Calculated properties

Crystal  Symmetry  System  Theory  Remark  Result
gas-phase ion-pair formation e⁻ + Ta(NtBu)(NEt2)2 → Ta(NEt2)2⁺ (rearranged) + NtBu⁻ + e⁻  -  -  r²SCAN-D4//ωB97X-D3(BJ)  not checked against measurements; a ground state's spin is unsure  thermochemical threshold Eth(0 K) 10.99 eV
clean W(110)  -  Si atom (bonded to 2 H and N, and to 2 W of the surface; one of 2 alike) of intact adsorbed trisilylamine, θ = 0.88 nm⁻²  r²SCAN+rVV10  partly dissociated, with a bond stretched by over 18%; at best metastable, as a reacted form is lower  distance from Si to its nearest bonded H neighbour 1.48 Å; maximum Si–H bond length 1.71 Å; length of the Si–N bond 1.83 Å; minimum Si–W bond distance to the substrate 2.52 Å; d_max(Si–W_surf) 2.66 Å; height above the topmost non-hydrogen atom of the adsorbate-free surface 2.1 Å
diamond cubic Si  -  Te-vacancy complex, charge +1, spin 1/2, about Cs symmetry, nucleus: Si with 4 Si at 2.35 to 2.36 Å, 3.83 Å from the atom with the most spin, mean of 2 alike  HSE06  -  net spin within the atom's Voronoi cell 0.038 electrons; spin-up minus spin-down s occupation in the atom's PAW sphere 0.003 electrons; PAW-sphere p spin population of the atom 0.014 electrons; d contribution to the site's PAW-sphere spin magnetisation 0.001 electrons
the aqueous cleavage of the Si-Si bond of Si(SiH3)2(OH)-SiH3 (a cluster model of silicon) by F⁻  -  3 further explicit waters, etchant at 1 mol/L, associative path  B3LYP-D4/C-PCM  this method missed its lab check  ΔG(lower → upper point) at T = 25 °C using the barrier-determining pair from ωB97M-V 88.1 kJ mol⁻¹
aqueous conversion of [PbCl(OH)(H2O)2] (seesaw, singlet) to [PbCl(OH)] (bent, singlet)  -  H₂O(l) used to balance the equation  LC-ωPBE-D3(BJ)/SMD//B3LYP-D4 with no outer waters  not checked against measurements  standard Gibbs energy change (ΔG°, 25 °C) -5.2 kJ mol⁻¹
reaction of adsorbed AlH(CH3)2Br with adsorbed TiBr3 to give adsorbed Ti(CH3)Br3 and adsorbed AlH(CH3)Br on Al-terminated γ-TiAl(110)  -  -  harmonic transition-state theory on RPBE//rev-vdW-DF2  may include the slab's own magnetism; the path may rise further; the barrier may be far too high, as the path may not begin at the reactant's lowest pose; only an estimate, as no saddle converged  log10 of the backward rate constant in site⁻¹ s⁻¹ at 300 °C and unit coverages 2.7
bulk NiCl2  R-3m  etch reaction NiCl2(s) + 2 pyridine(g) → NiCl2(py)2(g) (py = pyridine)  r²SCAN+rVV10  a structure isn't fully relaxed; another spin state is close in energy  overall reaction energy, normalized per atom removed -0.11 eV
surface decomposition of MoOBr2* to MoBr2* + O* on the Si termination of tetragonal-phase MoSi2(112)  -  -  optB88-vdW//rev-vdW-DF2  the same calculation in rev-vdW-DF2 missed its lab check  activation barrier relative to the adsorbed reactant 0.30 eV
Gd/Ta co-doped tetragonal HfO2 (P42/nmc) with 6.25% Gd and 6.25% Ta on the cation sites  -  stress-free, Hf28Gd2Ta2O64 SQS supercell, one configuration  HSE06  not checked against measurements; the tetragonal cell is distorted, and is tetragonal only on average; 4f levels left out  computed bandgap energy (counting any defect levels) 5.48 eV
interstitial H near the interface of amorphous Al2O3 on amorphous InGaZn4O7  -  1.2 Å into the amorphous InGaZn4O7 from interface 1, bonded to 1 O at charge +1, bonded to 1 In at charge -1, Fermi level at the VBM of amorphous InGaZn4O7, against H2 molecules  HISS  one site in one model; its depth differs with its charge; not checked against measurements  formation energy, charge state +1 -3.24 eV
the aqueous equilibrium [TeO(OH)5]⁻ ⇌ [TeO2(OH)4]²⁻ + H⁺  -  -  ωB97M-V/SMD//B3LYP-D4 with 12 explicit outer waters  this method missed its lab check; the method's mean absolute error on like measurements is 1.6 log units  −log₁₀ Ka (T = 25 °C) 11.1; standard Gibbs energy of reaction (ΔrG°) at 25 °C 63.3 kJ mol⁻¹
gas-phase dissociative electron attachment e⁻ + Ni(NMe2)2 → Ni(NMe2)⁻ + NMe2  -  -  r²SCAN-D4//ωB97X-D3(BJ)  not checked against measurements; a ground state's spin is unsure  thermochemical threshold Eth(0 K) 2.08 eV